First-principles data

According to sX-LDA, hexagonal xenon (No. 194) has a softest optical mode frequency at q = 0 (negative if unstable) of 23.69 cm^-1.
According to r²SCAN+rVV10, cubic ZnMgGe (No. 216) has a formation enthalpy of -0.08 eV atom⁻¹.
According to PBEsol, cubic SnCdF6 (No. 225) (remark: without LO-TO splitting) has a highest optical phonon frequency at Γ of 618 cm^-1.
According to WC, hexagonal strontium disilicide (No. 186) (on the lattice of BaSi2) has an average DOS within approximately ±0.2 eV of the Fermi level of 0.179 states/eV per atom.